non-crystalline Al2O3 carrying 7.2 OH per nm² of surface, surface O atom (bonded to H and Al, and to Zn of the adsorbate; 0.2 Å below the adsorbate-free surface's top heavy atom) beside reacted ZnEt2 (split into C2H5Zn (on O) and C2H5 (on Al)), surface coverage 0.45 nm⁻² by r²SCAN on r²SCAN+rVV10 geometries (remark: one small patch, and a learned potential made the glass; the surface is metastable, as it has a lower form; other products may be lower) => Bader charge of O (ground state) -1.44 e, Bader charge of O (with the core hole, counting its charge) -1.00 e
rock salt magnesia, H_{i} defect, net charge +1 e by r2SCAN => Bader charge of O (one atom 1.0 Å from the defect's centre) -1.50 e, Bader charge of Mg (mean over 3 atoms 1.9 Å from the defect's centre) 1.66 e, Bader charge of O (mean over 3 atoms 2.2 Å from the defect's centre) -1.66 e, Bader charge of Mg (one atom 2.7 Å from the defect's centre) 1.67 e, Bader charge of Mg (mean over 3 atoms 2.8 Å from the defect's centre) 1.67 e, Bader charge of O (mean over 4 atoms 3.1 Å from the defect's centre) -1.67 e
AlN(0001) with 0.75 ML OH and 0.25 ML H2O together capping every top Al atom, surface O atom (bonded to 2 H and Al; donating 2 H bonds to O; level with the surface's top heavy atom; one of 3 alike) by r²SCAN on r²SCAN+rVV10 geometries (remark: the slab has an unscreened polarization field; the surface is metastable, as it has a lower form) => Bader charge of O (ground state) -1.46 e, Bader charge of O (with the core hole, counting its charge) -0.89 e, range of the initial-state O 1s shifts over the like atoms (highest less lowest) 0.16 eV
hafnium orthosilicate (I4_1/amd, #141), Ge_{Hf} defect, charge 0, atom: O with 1 Si at 1.60 Å and 1 Hf at 2.02 Å, 2.7 Å from the defect by r2SCAN => Bader charge of O (ground state) -1.48 e, change in the Bader charge of O (from the perfect crystal) 0.01 e
4H-SiC(0001) with a full monolayer of hydrogen atop the surface silicon atoms, O atom (in HO2; bonded to H and O) of reacted O3 (split into OH (with H from the slab, on Si) and HO2 (with H from the slab, on Si)), surface coverage 1.02 nm⁻² by r²SCAN on r²SCAN+rVV10 geometries (remark: other products may be lower) => Bader charge of O (ground state) -0.62 e
monoclinic hafnium dioxide (P2_1/c, #14), N_{i} defect, defect charge -1, O site with CN = 3, host d(O–Hf) = 2.04–2.14 Å by r2SCAN => Bader charge of O (one atom 3.1 Å from the defect's centre) -1.29 e, Bader charge of Hf (one atom 3.1 Å from the defect's centre) 2.65 e, Bader charge of O (one atom 3.2 Å from the defect's centre) -1.30 e, Bader charge of O (one atom 3.3 Å from the defect's centre) -1.36 e, Bader charge of O (one atom 3.5 Å from the defect's centre) -1.29 e, Bader charge of O (one atom 3.6 Å from the defect's centre) -1.34 e
Mo(110), with half a layer of O in threefold hollows (2×1), O atom (in CH3O; bonded to C, and to 3 Mo of the surface) of reacted SiMe3(OMe) (split into C3H9Si (on O) and CH3O (on Mo)), coverage 0.89 per nm² by r²SCAN on r²SCAN+rVV10 geometries (remark: other products may be lower) => Bader charge of O (ground state) -1.17 e, Bader charge of O (with the core hole, counting its charge) -0.76 e, adsorbate's gain of Bader electrons with the core hole (which overstates the charge transfer) 0.48
indium gallium zinc oxide (P2/m, #10), (W_{In}–O_{i}) defect complex, q = +1 defect on the In lattice site with d(In–O) = 2.17–2.23 Å (×6), Ga/Zn row-ordered model by r2SCAN => Bader charge of O (one atom 1.0 Å from the defect's centre) -1.11 e, Bader charge of O (mean over 2 atoms 1.9 Å from the defect's centre, the lower in value of 2 sorts there) -1.17 e, Bader charge of O (one atom 1.9 Å from the defect's centre, the higher in value of 2 sorts there) -1.11 e, Bader charge of In (mean over 2 atoms 2.6 Å from the defect's centre) 1.90 e, Bader charge of O (mean over 3 atoms 2.9 Å from the defect's centre) -1.26 e, Bader charge of Zn (one atom 3.0 Å from the defect's centre) 1.35 e
hafnium zirconate (Pc, #7), (O_{i}–O_{i}) defect complex, polar orthorhombic phase, Hf and Zr in alternate (001) planes, charge +2, on the O site with 2 Hf at 2.04 to 2.13 Å and 1 Zr at 2.17 Å and the O site with 2 Zr at 2.04 to 2.16 Å and 1 Hf at 2.13 Å, atom: O with 1 O at 1.47 Å, 1 Hf at 2.04 Å and 1 Zr at 2.19 Å, part of the defect by r2SCAN => Bader charge of O (ground state) -0.66 e
hydroxylated rutile SnO2(110), with 4.7 terminal OH and 4.7 bridging OH per nm², surface O atom (bonded to Sn, and to Mo of the adsorbate; 0.1 Å above the adsorbate-free surface's top heavy atom) beside the adsorbed product of the step O-H* + MoO2Cl2 → O-MoO2Cl* + HCl, surface coverage 0.78 nm⁻² by r²SCAN on r²SCAN+rVV10 geometries (remark: the product may have lower forms) => Bader charge of O (ground state) -1.11 e, Bader charge of O (with the core hole, counting its charge) -0.70 e
wurtzite zinc(II) oxide (P6_3mc, #186), (Vac_{Zn}–H_{i}) defect complex, net charge -1 e by r2SCAN => Bader charge of O (one atom 1.5 Å from the defect's centre) -1.31 e, Bader charge of O (mean over 3 atoms 2.3 Å from the defect's centre) -1.25 e, Bader charge of Zn (mean over 3 atoms 2.9 Å from the defect's centre) 1.28 e, Bader charge of Zn (one atom 3.1 Å from the defect's centre) 1.26 e, Bader charge of O (one atom 3.2 Å from the defect's centre) -1.27 e, Bader charge of Zn (mean over 2 atoms 3.2 Å from the defect's centre) 1.27 e
bare Si(100) slab with p(2×2) dimer buckling, O atom (bonded to C) of intact adsorbed COS, surface coverage 0.85 nm⁻² by r²SCAN on r²SCAN+rVV10 geometries (remark: partly dissociated, with a bond stretched by over 18%) => Bader charge of O (ground state) -1.12 e
hydroxylated α-quartz SiO2(0001) (9.7 geminal OH/nm²), surface O atom (bonded to H and Si, and to Hf of the adsorbate; donating an H bond to O; 0.1 Å above the adsorbate-free surface's top heavy atom; one of 2 alike) beside intact adsorbed HfCl4, surface coverage 0.70 nm⁻² by r²SCAN on r²SCAN+rVV10 geometries => Bader charge of O (ground state) -1.48 e, Bader charge of O (with the core hole, counting its charge) -0.91 e, range of the initial-state O 1s shifts over the like atoms (highest less lowest) 0.05 eV
bare (110) surface of rutile TiO2, surface O atom (bonded to 2 Ti, and to Hf of the adsorbate; level with the adsorbate-free surface's top heavy atom; one of 2 alike) beside the adsorbed product of the step HfCl4 → HfCl3* + Cl*, surface coverage 0.87 nm⁻² by r²SCAN on r²SCAN+rVV10 geometries (remark: the product may have lower forms) => Bader charge of O (ground state) -1.20 e, Bader charge of O (with the core hole, counting its charge) -0.76 e
β-Si3N4 (0001) facet functionalized with NH2 at 6.0/nm² and NH at 6.0/nm², O atom (in C12H27HfO3; bonded to C and Hf; accepting an H bond from N; one of 3 alike) of the adsorbed product of the step N-H* + Hf(OtBu)4 → N-Hf(OtBu)3* + tBuOH, surface coverage 0.67 nm⁻² by r²SCAN on r²SCAN+rVV10 geometries (remark: the product may have lower forms) => Bader charge of O (ground state) -1.24 e, Bader charge of O (with the core hole, counting its charge) -0.73 e, adsorbate's gain of Bader electrons with the core hole (which overstates the charge transfer) 0.15, range of the initial-state O 1s shifts over the like atoms (highest less lowest) 0.12 eV
monoclinic zirconium oxide (P2_1/c, #14), (Al_{Zr}–H_{i}) defect complex, net charge -2 e by r2SCAN => Bader charge of O (one atom 0.4 Å from the defect's centre) -1.43 e, Bader charge of Zr (one atom 1.9 Å from the defect's centre) 2.57 e, Bader charge of Zr (one atom 2.2 Å from the defect's centre) 2.62 e, Bader charge of O (one atom 2.3 Å from the defect's centre) -1.43 e, Bader charge of Zr (one atom 2.4 Å from the defect's centre) 2.61 e, Bader charge of O (one atom 2.4 Å from the defect's centre) -1.29 e